SnFeMo in #216 | the study of doping limits (r²SCAN, against HSE06's band edges) | p-type doping limit above the VBM: 0.30 eV | n-type doping limit below the conduction band minimum: -0.40 eV
Hf16Mg16PN31 in #42 | r²SCANh | formation energy from the elements: -1.63 eV/atom
aragonite-type NdBO3(101), against: SiC | HSE06, as a correction to r²SCAN (remark: 4f levels left out) | ionization energy (HSE06): 6.74 eV | HSE06 electron affinity: 0.35 eV
RbTmHfSe4 in P-1 | r²SCAN+rVV10 (remark: 4f moments left out) | net magnetic moment μ: 0.00 μ_B/atom
Zn5O4F2 in #31 | a fit to the RPA's screening (on r²SCAN's bands) | range-separation parameter of the model dielectric function: 1.39 Å⁻¹
Al5MnF18 in #2 | r²SCAN0 (remark: the magnetic order is undecided) | net magnetic moment μ: 0.17 μ_B/atom
BaTa2Se4 in Pbcm | r2SCAN meta-GGA | mass density: 7.71 g/cm3 | energy relative to competing phases: 46 meV per atom | cohesive energy per atom: 5.29 eV/atom
InAl2BO6 in Pnma, interstitial H | r2SCAN meta-GGA | V(host + one H atom) − V(host): 7.6 Å³ | change in total magnetic moment of the cell on adding one H atom: 0.00 μ_B
Y3SbO7 in Cmcm, interstitial Cl | r²SCAN, against HSE06's band edges | donor ionization energy: 3.38 eV | acceptor level above the VBM: 1.84 eV | distance of the deepest charge transition level from the closer band edge: 1.84 eV
Bi19RhMg20Ca2Na18(001) in #75 | r2SCAN meta-GGA (remark: on the Na side of (001), C next to Na and Rh, H to Rh) | r²SCAN co-adsorption energy of adjacent CH4 fragments: -0.73 eV
InCd2AgSe4(110) in #121 | r2SCAN meta-GGA | surface energy: 0.36 J/m2
K4Ba4Pt15 in R3m | r2SCAN meta-GGA | V/N: 21.2 Å³/atom
Ta2HfSiB4 in #187 | DFT (PBEsol) | incompressibility: 258 GPa
Be8Ge8BiP15 in #1 | r²SCANh | theoretical minimum direct band gap: 1.04 eV | theoretical SOC-corrected band gap: 0.57 eV | mass density: 3.83 g/cm3 | energy relative to competing phases: 73 meV per atom
Al8Nb3Ti in #99 | r2SCAN meta-GGA | net magnetic moment μ: 0.01 μ_B/atom
InZn4NaK2F12 in #44 | r²SCAN+rVV10 | theoretical bandgap: 3.92 eV